amorphous TiO2 with 4.1 OH per nm², bis(ethylcyclopentadienyl)ruthenium adsorbed on a full inhibitor layer of trimethoxy(propyl)silane (bound by Si(nPr)(OMe)3 + H* → SiC5H13O2* + CH4O; 2.0 per nm²), less one molecule per cell,, 1.46 nm² cell
functional: r2SCAN+rVV10
remark: one patch of a glass that a learned potential made
shortest distance from the molecule's H to the surface's Ti: 3.11 Å
height of the precursor's Ru above the undisturbed layer's top heavy atom: 0.4 Å
net Bader charge of the adsorbed molecule: 0.01 e

clean TiN(100), bis(ethylcyclopentadienyl)ruthenium adsorbed on a full inhibitor layer of 3-hexyne (bound by hexyne → C6H9* + ½ H2; 2.8 per nm²), less one molecule per cell,, 1.78 nm² cell
functional: r2SCAN+rVV10
remark: its electronic state is in doubt
shortest distance from the molecule's H to the surface's Ti: 2.81 Å
height of the precursor's Ru above the undisturbed layer's top heavy atom: 0.2 Å
net Bader charge of the adsorbed molecule: -0.02 e